First-principles data

P3V5 (P6_3/mcm), point defect Va_V^{0} (8-fold site), 32 atoms per supercell by PBEsol+DMFT => largest persistent d-electron local moment in the paramagnet 0.355 μB, maximum instantaneous local moment of a d shell 1.922 μB
Nb8As3P5 (Pmm2), Ta substituting for Nb (site 8 of 8), 12.5% Ta by PBEsol+DMFT => largest persistent d-electron local moment in the paramagnet 0.071 μB, maximum instantaneous local moment of a d shell 1.724 μB
F6KMnRb2 (I4/m), point defect Va_F^{0} (4-fold site), 30 atoms per supercell by PBEsol+DMFT => largest persistent d-electron local moment in the paramagnet 4.889 μB, maximum instantaneous local moment of a d shell 4.900 μB
lithium niobate-type magnesium metatitanate, point defect H_O, 1/24 substitution by PBEsol+DMFT => largest persistent d-electron local moment in the paramagnet 0.942 μB, maximum instantaneous local moment of a d shell 1.403 μB
Al2CoCu2 (Fmmm) by PBEsol+DMFT => largest persistent d-electron local moment in the paramagnet 0.287 μB, maximum instantaneous local moment of a d shell 1.323 μB, quasiparticle mass enhancement 1.454
CoFe2Pt3 (P4/mmm) by PBEsol+DMFT => largest persistent d-electron local moment in the paramagnet 2.545 μB, maximum instantaneous local moment of a d shell 2.796 μB
BCaFe (P4/nmm) by PBEsol+DMFT => largest persistent d-electron local moment in the paramagnet 0.553 μB, maximum instantaneous local moment of a d shell 1.747 μB
AlRh4 (I4/m) by PBEsol+DMFT => largest persistent d-electron local moment in the paramagnet 0.107 μB, maximum instantaneous local moment of a d shell 1.269 μB
MnS4Ti (P2/m), point defect As_S (next to 1 Mn and 2 Ti), 1/24 substitution by PBEsol+DMFT => largest persistent d-electron local moment in the paramagnet 2.906 μB, maximum instantaneous local moment of a d shell 3.180 μB
NbNi2 (I4/mmm), (001) surface plane, 11.7 Å slab by PBEsol+DMFT => largest persistent d-electron local moment in the paramagnet 0.133 μB, maximum instantaneous local moment of a d shell 1.771 μB, quasiparticle mass enhancement 1.293
AlCTi3 (R-3m) by PBEsol+DMFT => largest persistent d-electron local moment in the paramagnet 0.125 μB, maximum instantaneous local moment of a d shell 1.609 μB, quasiparticle mass enhancement 1.230
Co2CuPt3 (P4/mmm), (101) surface plane, 5.2 Å slab by PBEsol+DMFT => largest persistent d-electron local moment in the paramagnet 1.717 μB, maximum instantaneous local moment of a d shell 1.959 μB